Q: What does B3LYP-D4/C-PCM with no outer waters give for the dication [Al(CH₃O₃S)(H₂O)₅]²⁺ in water (octahedral, singlet, ligand bound by 1 sulfuryl O; ligand, in any protonation state: methanesulfonate)?
A: The oxygen–hydrogen bond length for the most positive hydrogen is 0.973 angstrom, the zero point energy EZP is 472.5 kJ mol⁻¹ and the ligancy of Al is 6.

Task: estimate the B2GP-PLYP-D3(BJ)//ωB97X-D3(BJ) result for the gas-phase dissociative electron attachment e⁻ + MoCl5(NHMe) → MoCl4(NHMe)⁻ + Cl (remark: not checked against measurements).
Answer: thermochemical reaction threshold ΔE(0 K) -1.82 eV

Q: What does r2SCAN meta-GGA give for a free-standing 1.64 nm diameter [100] nanowire of CoSi2 (Fm-3m) (90 atoms per repeat, as Co30Si60) (remark: not checked against measurements; partly reconstructed from the ideal cut)?
A: The energy per atom relative to the bulk crystal at 0 K is 0.413 eV atom⁻¹ and the effective surface energy γ_eff at 0 K (excess energy per nominal area) is 2.18 J/m^2.

Task: estimate the RPBE//rev-vdW-DF2 result for an adlayer of iPr-amd on Si-terminated NiSi2(111) (1.54 nm² cell, iPr-amd: N,N'-diisopropylacetamidinate) (remark: not checked against measurements).
Answer: adlayer formation energy per adsorbate at 0.7 nm⁻², from CH₄(g), NH₃(g) and H₂(g) 8.51 eV, adlayer formation energy per adsorbate at 1.3 nm⁻², from CH₄(g), NH₃(g) and H₂(g) 8.62 eV, adlayer formation energy per adsorbate at 2.0 nm⁻², from CH₄(g), NH₃(g) and H₂(g) 9.61 eV and adlayer formation energy per adsorbate at 2.6 nm⁻², from CH₄(g), NH₃(g) and H₂(g) 9.32 eV

Task: estimate the transition-state theory on r2SCAN+rVV10 result for the reaction SiMe3(NMe2) → C5H14NSi* + H* (by C-H scission; SiMe3(NMe2) = (dimethylamino)trimethylsilane) on bare Ir(111) slab (1.02 nm² cell, gas at 10 Pa) (remark: this method missed its lab check on sticking probabilities; assumes that the H is carried off).
Answer: log10 of the site-normalised net rate (s⁻¹) at 150 °C, parallel reactions not considered 4.4, log10 of the site-normalised net rate (s⁻¹) at 250 °C, parallel reactions not considered 4.3, log10 of the site-normalised net rate (s⁻¹) at 350 °C, parallel reactions not considered 4.3 and log10 of the site-normalised net rate (s⁻¹) at 450 °C, parallel reactions not considered 4.1

Q: What does DFT (PBEsol) give for Bi_3/W₂N(001), tetragonal β-Mo₂N prototype, unterminated (lowest heaped or upright form) (remark: the surface is metastable, as it has a lower form)?
A: The minimum Bi-Bi interatomic distance in the cluster is 2.91 angstrom, the minimum distance to surface N atoms is 2.82 angstrom, the Q_Bader of the cluster is -0.18 e, the cluster net spin magnetic moment from Hirshfeld analysis is 0.5 μB and the cluster adhesion energy referenced to the unrelaxed gas-phase cluster in its supported shape (positive means bound) is 3.90 eV.

Q: What does RPBE on rescaled PBEsol geometries give for a substrate-free layer, 3.02 nm thick, parallel to the (111) plane of AlCo (Pm-3m) (37 atomic layers, both faces Al-terminated) (remark: this method missed its lab check on elements' work functions)?
A: The electron work function is 4.52 eV.

Task: estimate the HSE06 hybrid DFT result for a F–vacancy defect pair (F_O–Vac_Sn) in rutile SnO₂ (P4₂/mnm) (charge -2, spin 1/2, about C1 symmetry, nucleus: Sn with 6 O at 2.06 to 2.08 Å, 3.57 Å from the atom with the most spin).
Answer: spin-up minus spin-down electron count in the atom's Voronoi cell -0.001 electrons, site-projected net spin of s character (PAW sphere) -0.001 electrons and p-projected spin magnetization within the atom's PAW sphere -0.001 electrons

Q: What does ωB97M-V//PBE0-D3(BJ) give for the gas-phase reaction Ga(acac)3 → Ga(acac)2 + acac (acac: acetylacetonato) (remark: not checked against measurements; the program warned about an electronic state)?
A: The enthalpy of bond dissociation at 298 K is 431.5 kJ mol⁻¹, the ΔG (298 K, 1 bar) is 369 kJ mol⁻¹, the ΔG (500 K, 1 bar) is 324 kJ mol⁻¹ and the ΔG (700 K, 1 bar) is 279 kJ mol⁻¹.

Task: estimate the r2SCAN meta-GGA result for a Ga atom (bonded to 5 O at 1.87 to 2.09 Å) in a-Ga-Zn-O (cation ratio Ga:Zn = 1:1) (defect-free, quenched sample 2) (remark: such values missed their lab check; a learned potential made the glass).
Answer: nuclear quadrupole coupling constant C_Q of ⁷¹Ga -24.0 MHz and electric field gradient asymmetry parameter 0.21

Q: What does transition-state theory on r2SCAN+rVV10 give for the reaction Mo(C6H6)2 → C12H11Mo* + H* (by C-H scission) at a full inhibitor layer of acetic acid (bound by AcOH → C2H3O* + O* + ½ H2; 3.9 per nm²), less one molecule per cell, on bare Mo(110) slab (1.54 nm² cell, gas at 10 Pa) (remark: not checked against measurements; a spectator ligand has slipped on or left its metal; a structure isn't fully relaxed; an unconfirmed saddle; the inhibitors move aside, over an unknown barrier; with estimated vibrations)?
A: The base-10 logarithm of the reactive sticking coefficient, 250 °C is 0.0.

Q: What does r2SCAN+rVV10 give for a C atom (in CH3Al; bonded to 3 H and Al) of reacted AlHMe2 (split into CH4Al (on Ni and Si) and CH3 (on Si)) on bare NiSi(010), in the setting Pnma, whose b is the shortest axis (coverage 0.89 per nm²) (remark: the thin slab distorts; the surface is metastable, as it has a lower form; other products may be lower)?
A: The C-H bond distance is 1.09 angstrom, the C-Al bond distance is 1.96 angstrom and the height relative to the topmost heavy atom of the surface before adsorption is 3.4 angstrom.

Q: What does PBEsol at r2SCAN's lattice give for a vacancy–H defect pair (Vac_O–Hᵢ) in monoclinic HfO₂ (charge -2, at a 4-fold site of O, C1 symmetry, local vibrational mode: the 3rd highest of 3) (remark: may lie within the host's longitudinal optical band)?
A: The ν_harm is 793 cm^-1.

Task: estimate the r2SCAN on PBEsol geometries result for randomly distributed N interstitials in CoSi (P2₁3) (6.2 per 100 lattice sites) (remark: run without spin, though such a defect may be magnetic).
Answer: N(EF) 0.31 states/(eV atom)

Task: estimate the rev-vdW-DF2//r2SCAN+rVV10 result for the reaction Al* + CH3SH(g) → Al(SCH3)* + H* (on O) at a top Al atom (originally bonded to 3 O) on bare α-Al2O3(0001) (1.37 nm² cell) (remark: not checked against measurements).
Answer: reaction energy of ligand uptake -1.42 eV

Q: What does r2SCAN meta-GGA give for P42/nmc Hf₀.₅Zr₀.₅O₂ containing 3.12 cation% Y, 3.12 cation% Ga and compensating vacancies on 1.56% of O sites (stress-free, one quasi-random Hf15Zr15YGaO63 cell) (remark: not checked against measurements; the tetragonal cell is distorted, and is tetragonal only on average)?
A: The tr(ε∞)/3 is 4.81.

Q: What does r2SCAN ΔSCF give for an O atom (bonded to 4 Hf at 2.08 to 2.49 Å; 3.6 Å from the defect's centre; 4.1 Å into the amorphous HfO2 from the electrode's outer plane) at interstitial N (2.1 Å into the amorphous HfO2 from the electrode's outer plane) in a stack of amorphous HfO2 and amorphous SiO2 between TiN(001) electrodes with 1.7 more O per nm² (remark: atoms' shifts narrowly missed their lab check; one small model of the interface; includes a wider rearrangement of the stack)?
A: The defect-induced shift in the O 1s binding energy of the same atom is -0.48 eV.

Q: What does LAK on r2SCAN geometries give for an O atom (bonded to 3 In at 2.08 to 2.25 Å) in a-In–Ga–Zn–O with cation ratio In:Ga:Zn = 2:1:1 (defect-free, quenched sample 6) (remark: such values missed their lab check; a learned potential made the glass)?
A: The ¹⁷O quadrupolar coupling constant C_Q is 3.35 MHz.

Q: What does rev-vdW-DF2 give for Se(SiMe3)2 adsorbed on bare Cu(111) (coverage 0.67 per nm², reacted: split into SeSiC3H9 (on Cu) and SiC3H9 (on Cu), 1 Se-Si bond opened) (remark: the same calculation in r2SCAN+rVV10 missed its lab check; other products may be lower)?
A: The reactive chemisorption energy, gas-phase reference (negative = exothermic) is -1.49 eV.

Q: What does rev-vdW-DF2 give for the reaction Hf(NH2)I* + H* → Hf(NH2)* + HI* on Hf/N-terminated HfN(100) (remark: this method missed its lab check; the program warned about an electronic state; close to its periodic image, so may depend on the cell's size; freeing the products takes more than this barrier; probably too high; only an estimate, as no saddle converged; a reactant or product has no intact minimum)?
A: The activation energy relative to the separately adsorbed reactants is 2.72 eV.

Task: estimate the HSE06 hybrid DFT result for a Ga dangling bond (backed by three N) near the interface of Si3N4 on the polar faces of GaN (0.6 Å into the GaN from interface 1, the Ga face, (0001), of GaN against Si3N4, total charge 0, reaction: among the atoms of Ga-H + HF, a step that breaks Ga-H, Ga-F, Si-F and N-H and forms Ga-F and H-H) (remark: one path at one site in one model; not checked against measurements).
Answer: ΔE = E_final − E_initial 0.56 eV

Q: What does r2SCAN meta-GGA give for layered hexagonal phase of Al₀.₆₇Sc₀.₃₃N with a gallium cation fraction of 8.33%, constrained to stay flat (clamped to the wurtzite phase's (0001) plane at +3% biaxial strain, one quasi-random Al28Sc16Ga4N48 cell) (remark: not checked against measurements)?
A: The film energy relative to the wurtzite-type film is 93.4 meV per formula unit.

Q: What does ωB97M-V//ωB97X-D3(BJ) give for gas-phase fragmentation of the IrOCl⁻ anion to Cl⁻ and neutral IrO (remark: not checked against measurements; unsure, as CCSD(T) disagrees; a ground state's spin is unsure)?
A: The reaction energy for dissociation at 0 K is 3.10 eV.

Task: estimate the r2SCAN+rVV10 result for the etch step (*O)3Si(SH) + HF(g) + H2O(g) → (*O)3SiF + H2O(g) + H2S(g) (HF replacing SH, with H2O as the proton's relay) on α-cristobalite SiO₂(101) at a single-silanol coverage of 4.9 groups/nm² (1.63 nm² cell).
Answer: lower bound on the imaginary frequency of the transition state 223 cm^-1